DFT results

formula & space group & case & theory & result \\
\hline
Mg4La4Bi3SbO2 & Amm2 & - & LDA & average DOS within approximately ±0.4 eV of the Fermi level 0.483 states/eV per atom \\
Sc2VNi9 & P4/mmm & Nb_V, 1 of 4 replaced & N12 & average DOS within approximately ±0.4 eV of the Fermi level 0.630 states/eV per atom \\
Ca2Pt4GaSi3 & P-4m2 & - & HSE06 & average DOS within approximately ±0.4 eV of the Fermi level 0.407 states/eV per atom \\
CaMg2Au2 & P4/mmm & neutral Ca vacancy, 30-atom cell & r²SCAN & average DOS within approximately ±0.4 eV of the Fermi level 0.414 states/eV per atom \\
KRuO3 & R-3m & - & r²SCAN & average DOS within approximately ±0.4 eV of the Fermi level 0.367 states/eV per atom \\
MnFePt4Ga2 & P4/mmm & Al_Fe, 1 of 4 replaced & PBEsol & average DOS within approximately ±0.4 eV of the Fermi level 0.495 states/eV per atom; spin polarisation near the Fermi level -45.86 %; net spin magnetisation per cell 26.05 Bohr magnetons; maximum local spin moment 3.681 Bohr magnetons \\
ZrNiCuAl & F-43m & - & rev-vdW-DF2 & average DOS within approximately ±0.4 eV of the Fermi level 0.466 states/eV per atom \\
Ta2NbSb & P42/mmc & Cr_Nb, 1 of 8 replaced & PBEsol & average DOS within approximately ±0.4 eV of the Fermi level 0.507 states/eV per atom \\
Ta3B4 & Immm & Nb_Ta (12-fold site), 1 of 15 replaced & r2SCAN+D3(BJ) & average DOS within approximately ±0.4 eV of the Fermi level 0.257 states/eV per atom \\
D019 WIr3 & - & - & r2SCAN+D3(BJ) & average DOS within approximately ±0.4 eV of the Fermi level 0.528 states/eV per atom \\
TaW5Mo2 & Pbam & V_W (q = 0) (site 1 of 3), cell size N_atoms = 32 & MS-B86bl & average DOS within approximately ±0.4 eV of the Fermi level 0.546 states/eV per atom \\
fcc Fe & Fm-3m & Au substituting for Fe, 1 in 27 & LDA & average DOS within approximately ±0.4 eV of the Fermi level 1.617 states/eV per atom; spin polarisation near the Fermi level -27.88 %; net spin magnetisation per cell 65.62 Bohr magnetons; maximum local spin moment 2.502 Bohr magnetons \\
Ni & Fm-3m & Ga_Ni, 1 of 27 replaced & TM & average DOS within approximately ±0.4 eV of the Fermi level 1.290 states/eV per atom; spin polarisation near the Fermi level -65.32 %; net spin magnetisation per cell 15.42 Bohr magnetons; maximum local spin moment 0.681 Bohr magnetons \\
Sr4SbP2 & I-42d & P_Sb (q = 0), cell size N_atoms = 28 & LDA & average DOS within approximately ±0.4 eV of the Fermi level 0.789 states/eV per atom \\
W5MoN6 & P3m1 & V_N (q = 0) (site 2 of 6), cell size N_atoms = 48 & HSE06 & average DOS within approximately ±0.4 eV of the Fermi level 0.548 states/eV per atom \\
Ca3ZnAl3Ge2 & P31m & - & PBEsol & average DOS within approximately ±0.4 eV of the Fermi level 0.319 states/eV per atom \\
Sr2Rh3PdGe4 & P-4m2 & - & PBEsol & average DOS within approximately ±0.4 eV of the Fermi level 0.619 states/eV per atom \\
Ba5Ag & P4/mmm & Mg_Ag, 1 of 4 replaced & r²SCAN & average DOS within approximately ±0.4 eV of the Fermi level 1.393 states/eV per atom \\
Ta2GaC MAX phase & P63/mmc & In_Ga, 1 of 8 replaced & PBEsol & average DOS within approximately ±0.4 eV of the Fermi level 0.357 states/eV per atom \\
Ti5Se8 & C2/m & Br_Se (site 3 of 3), 1 of 16 replaced & optB88-vdW & average DOS within approximately ±0.4 eV of the Fermi level 0.767 states/eV per atom \\
LaAg3In2 & P63/mmc & La_In (q = 0), cell size N_atoms = 36 & r²SCAN & average DOS within approximately ±0.4 eV of the Fermi level 0.405 states/eV per atom \\
ordered Sn0.5Ge6.5C & Cm & As_Ge (site 1 of 13), 1 of 39 replaced & mBEEF & average DOS within approximately ±0.4 eV of the Fermi level 0.159 states/eV per atom \\
Sc4PdNi2Zn & R-3m & - & BEEF-vdW & average DOS within approximately ±0.4 eV of the Fermi level 0.783 states/eV per atom \\
AgSbTe2 & P-3m1 & - & PBEsol & average DOS within approximately ±0.4 eV of the Fermi level 0.478 states/eV per atom \\
PdNi2InSb & P3m1 & Ni_Pd (q = 0), cell size N_atoms = 30 & r²SCAN & average DOS within approximately ±0.4 eV of the Fermi level 0.521 states/eV per atom \\
Nb2GaC MAX phase & P63/mmc & Cl_C, 1 of 8 replaced & HSE06 & average DOS within approximately ±0.4 eV of the Fermi level 0.359 states/eV per atom \\
Ta5Ru6Cu & Immm & neutral Ru vacancy (14-fold site), 24-atom cell & PBEsol & average DOS within approximately ±0.4 eV of the Fermi level 0.486 states/eV per atom \\
Ni5GeS2 & I4/mmm & Br_S, 1 of 8 replaced & optPBE-vdW & average DOS within approximately ±0.4 eV of the Fermi level 0.630 states/eV per atom; maximum local spin moment 0.000 Bohr magnetons \\
ordered Mo0.75W0.25Pt & Fmm2 & - & vdW-DF2 & average DOS within approximately ±0.4 eV of the Fermi level 0.781 states/eV per atom; excess enthalpy over a mechanical mixture of Pmma MoPt and Pmma WPt -2.128 meV atom⁻¹ \\
La2AsSe & I41/amd & V_Se (q = 0), cell size N_atoms = 32 & HSE06 & average DOS within approximately ±0.4 eV of the Fermi level 0.354 states/eV per atom \\
Ta3Si5C8 & Pm & - & HSEsol & average DOS within approximately ±0.4 eV of the Fermi level 0.238 states/eV per atom \\
ordered V3Mo0.5W0.5Mn4 & Fmmm & - & WC & average DOS within approximately ±0.4 eV of the Fermi level 0.812 states/eV per atom \\